Compound	Space group	Case	Theory	Remark	Result
surface-hydroxylated (111)-oriented MgO with 13.1 OH/nm² in bridging positions, modified by adsorption of 4.4 HCl/nm²	-	reaction HCl(g) → HCl(surface, split or whole), 0.92 nm² cell	r2SCAN+rVV10	not checked against measurements; a rebuilt layer, which a real surface needn't reach	mean reaction energy (from zero up to this coverage) -0.86 eV; mean reaction energy (from 2.2 per nm² up to this coverage) -0.81 eV
conversion of adsorbed CH3CH2I to adsorbed C2H5 plus adsorbed iodine on Rh(111) covered beforehand by 1.3 hfac per nm²	-	1.57 nm² cell, hfac: hexafluoroacetylacetonate	rev-vdW-DF2	this method missed its lab check on clean surfaces' barriers; the clean surface's cell may differ in width; further bonds break past the saddle	energy of the transition state less that on the clean surface, both relative to the gas -0.36 eV
a-GaZnO (Ga:Zn = 5:1)	-	Ga atom (bonded to 5 O; to 4 O without the defect; 2.47 Å from the defect) at an O vacancy (charge +2; the missing O was bonded to 2 Ga and 1 Zn; nearest metals Ga at 2.1 Å, Ga at 2.5 Å, Zn at 2.6 Å, Ga at 2.9 Å and Ga at 3.3 Å)	LAK on r2SCAN geometries	such values missed their lab check; a learned potential made the glass; includes a lasting rearrangement of the glass	quadrupole coupling C_Q of ⁷¹Ga 9.2 MHz
α-cristobalite SiO2(101) with 4.9 single silanols per nm²	-	band of the bend of CH bonded to two C and Mg (mixed with the C-C stretch of CH bonded to two C and Mg; the 2nd highest in wavenumber of 4 such; 2 modes per cell) at the reacting site after the step O-SiMe3* + MgCp2 → O-Mg(C5H5)* + Si(C5H5)Me3 (earlier: SiMe3(NMe2) binds at O-H and loses NMe2 as HNMe2), 1.6 nm² cell	r2SCAN+rVV10	such values missed their lab check in r2SCAN+rVV10; the product may have lower forms	harmonic wavenumber (intensity-weighted mean) 1023 cm-1; harmonic wavenumber with D in place of H 778 cm-1
tetragonal AlTiN2	I4_1/amd	C_i diffusion, at rest C takes a site of N and pushes that atom out	r2SCAN+rVV10 on rescaled r2SCAN geometries	not checked against measurements	migration barrier for diffusion in three dimensions (without zero-point energy) 2.53 eV; migration barrier for diffusion in three dimensions (with zero-point energy from r2SCAN) 2.48 eV
HN(CH3)2 adsorbed on Sc/Si-terminated ScSi(010) (axes c < a < b)	-	-	r2SCAN+rVV10//rev-vdW-DF2	the same calculation in rev-vdW-DF2 missed its lab check on binding energies	harmonic free energy of adsorption at 10 Pa (200 °C) -0.01 eV; harmonic free energy of adsorption at 10 Pa (300 °C) 0.23 eV; harmonic free energy of adsorption at 10 Pa (400 °C) 0.47 eV
Si0.5Ge0.5(001)/SiO2 heterostructure with the Si0.5Ge0.5 epitaxially strained to Si	-	O atom (bonded to 2 Si at 1.64 to 1.65 Å with an angle of 157°; 2.6 Å from the defect's centre; 2.2 Å into the amorphous SiO2 from the interface) at an O vacancy (charge 0; 3.0 Å into the amorphous SiO2 from the interface) in a stack	r2SCAN ΔSCF on HSE06 geometries	atoms' shifts narrowly missed their lab check; one small model of the interface; the alloy is an ordered stand-in	core-level O 1s binding-energy shift (relative to the mean line inside the amorphous SiO2 without the defect) -0.43 eV
polar orthorhombic (Pca21) Hf0.5Zr0.5O2 with uncompensated vacancies on 1.56% of the O sites	-	clamped to the polar phase's (111) plane at +2% biaxial strain, in its own lowest orientation, one quasi-random Hf16Zr16O63 cell	r2SCAN+rVV10	-	volume per cation site 34.23 Å³; mean in-plane stress (positive if tensile) 6.9 GPa
SnO2 (tetragonal, P42/mnm) with 2.08% I occupancy of the O site (1.1×10²¹ cm⁻³)	-	periodic array of neutral dopants, at the undoped r2SCAN lattice, site symmetry m, no spin-orbit coupling	TASK on r2SCAN geometries	not checked against measurements; another form is close in energy, and other methods may prefer it	Fermi level above the conduction band edge (undoped host with as many electrons in jellium) 1.215 eV
Mo(NH2)(PF3)4* dissociation to Mo(PF3)4* + NH2* on β-Mo2N(001) (Mo/N termination)	-	-	harmonic transition-state theory on optB88-vdW//rev-vdW-DF2	the same calculation in rev-vdW-DF2 missed its lab check on barriers; only an estimate, as no saddle converged	log10 of the forward rate constant in s⁻¹ (200 °C) 3.2; log10 of the forward rate constant in s⁻¹ (300 °C) 5.0; log10 of the forward rate constant in s⁻¹ (400 °C) 6.3; log10 of the backward rate constant in s⁻¹ (300 °C, per site at unit coverages) 3.1
3C-SiC	F-43m	B atom occupying a Si lattice site neighboring a H interstitial defect, 3C polytype, charge 0, C3v symmetry, local vibrational mode: the highest of 2, mainly a stretch of C-H	DFT-r2SCAN	-	isotope shift of the harmonic wavenumber (D in place of the defect's H) -836.3 cm-1; harmonic H/D wavenumber ratio (D in place of the defect's H) 1.371; isotope shift of the harmonic wavenumber (¹³C in place of ¹²C at a C 1.09 Å from the defect's H) -7.1 cm-1
baddeleyite-type HfO2	-	Ca atom occupying a Hf lattice site neighboring a Ta atom occupying a Hf lattice site, charge -2, spin 1/2, about C1 symmetry, nucleus: Hf with 7 O at 2.06 to 2.25 Å, 3.43 Å from the atom with the most spin	r2SCAN on HSE06 geometries	hardly checked against measurements for such a metal; the isotropic part lacks core polarization	isotropic ¹⁷⁷Hf hyperfine coupling a 8.68 MHz; axial ¹⁷⁷Hf hyperfine coupling b (A∥ = a + 2b) 0.47 MHz
formation of CH3N(CH2)NH2* and H* from (CH3)2NNH2* on the Mo(110) slab with EtCp preadsorbed at a surface density of 2.3 nm⁻²	-	1.75 nm² cell	optB88-vdW//rev-vdW-DF2	the same calculation in rev-vdW-DF2 missed its lab check on clean surfaces' barriers	activation barrier from the adsorbed reactant 0.95 eV
Si(110) with a monolayer of H (one on each outermost Si atom)	-	etch step H2O2(g) → H2O (near the surface, with no covalent bond to it) + O (on the site's own Si and its neighbour H), with the surface's Si-H (the named bond) parted (the first reaction of H2O2 near the Si-H end group's bond of (*Si)(*SiH)2SiH), 1.25 nm² cell	r2SCAN+rVV10	-	O-O distance at the transition state (a bond that the reaction breaks) 1.82 Å; lower bound on the transition state's imaginary frequency 518 cm-1
dissociation of adsorbed AlBr2Cl into AlBrCl* and Br* on Al-terminated ZrAl3(110) (D0₂₃ structure)	-	-	RPBE//rev-vdW-DF2	this method puts whole depositions too far uphill	reaction energy (each species adsorbed separately) -0.18 eV
monolayer α-In2Se3-type GaInS3 whose planes run S, Ga, S, In, S from the bottom	-	relaxed from a polar start, fourfold metal below and sixfold above	HSE06 on r2SCAN+rVV10 geometries	not checked against measurements	valence band maximum relative to the vacuum above (at Γ) -7.550 eV; conduction band minimum relative to the vacuum above (at Γ) -5.701 eV
the gas-phase ligand exchange PtF6 + SiH2I2 → PtF5I + SiH2FI	-	-	ωB97X-D3(BJ)	-	transition-state entropy at 298 K and 1 bar (relative to the separated reactants, triplet path, step 2 of 2) -138.7 J/(mol K); zero-point contribution to the transition-state enthalpy (relative to the separated reactants, triplet path, step 2 of 2) -0.7 kJ/mol
aqueous [GeOCl(OH)]²⁻	-	trigonal pyramidal, singlet	B3LYP-D4/C-PCM with no outer waters	-	O-H bond length of the most positive H 0.970 Å; zero-point energy 39.6 kJ/mol; coordination number of Ge 3
conversion of adsorbed CH3CH(CH3)OH to adsorbed CH3CH(CH3)O plus adsorbed hydrogen on Ir(111) covered beforehand by 1.9 hfac per nm²	-	1.61 nm² cell, hfac: hexafluoroacetylacetonate	harmonic transition-state theory on rev-vdW-DF2	this method missed its lab check on clean surfaces' barriers; any barrier to entering the layer is left out; may be too fast, as any rise to the separated fragments isn't counted	log10 of the reaction probability per collision from the gas (300 °C, if the layer doesn't block it) -2.4
Cl⁻ + LaCl2·py channel in gas-phase DEA to the pyridine adduct LaCl3·py	-	py: pyridine	B2GP-PLYP-D3(BJ)//ωB97X-D3(BJ)	not checked against measurements	thermochemical threshold energy at 0 K 1.59 eV
non-crystalline InGaZnO4 formed by cooling at 270 kelvin per picosecond	-	In atom (neighbours O at 2.07, 2.13, 2.16, 2.21, 2.33 and 2.34 Å; nearest metal In at 3.03 Å; 5.02 Å from the defect) at an O vacancy holding one H (charge 0; as H on metal; the missing O was bonded to 1 In, 1 Ga and 2 Zn; nearest metals Ga at 1.8 Å, Zn at 1.9 Å, Zn at 2.2 Å, In at 2.4 Å and Zn at 3.4 Å)	DFT-r2SCAN	not checked against measurements; a learned potential made the glass; it may ionize in a larger cell; this method's Ga and In couplings were 30 to 70% too small in two measured radicals; the isotropic part lacks core polarization; this form is never the stable one in HSE06	isotropic ¹¹⁵In hyperfine coupling 87.0 MHz; principal ¹¹⁵In hyperfine value (smallest in size) 86.2 MHz; principal ¹¹⁵In hyperfine value (middle in size) 86.4 MHz; principal ¹¹⁵In hyperfine value (largest in size) 88.4 MHz
Hf	P63/mmc	Ni migration by the interstitial mechanism	PBEsol on r2SCAN geometries	not checked against measurements; a lower path may be missing	solution energy at the highest saddle (against bulk Ni) 1.57 eV
bare Ag(111)	-	reaction TiCl4 → TiCl3* + Cl* (dissociative adsorption), 1.15 nm² cell	RPBE//r2SCAN+rVV10	r2SCAN+rVV10 missed its lab check on barriers; a structure isn't fully relaxed	activation barrier (from the adsorbed state) 0.79 eV; transition-state energy (relative to the separated reactants) 1.32 eV; reverse barrier 0.14 eV; overall barrier (largest rise from any state to a later one) 1.32 eV
Ga-As bond breaking by HF(aq) in GaAs modeled as a Ga(OH)2(H2O)-AsH2 cluster	-	4 further explicit waters, etchant at 1 mol/L, a path on which the metal first binds the new group	r2SCAN-D4/SMD//B3LYP-D4	this method missed its lab check; the metal has fewer neighbors than in many solids, so may react far more easily than its film; the metal may hold too few waters; ωB97M-V's barriers on metals are below measured ones	Gibbs energy barrier at 25 °C (largest rise from the reactants or any minimum reached first) 69.6 kJ/mol; log10 of the Eyring rate per bond in s⁻¹ (25 °C, 1 mol/L of etchant) 0.6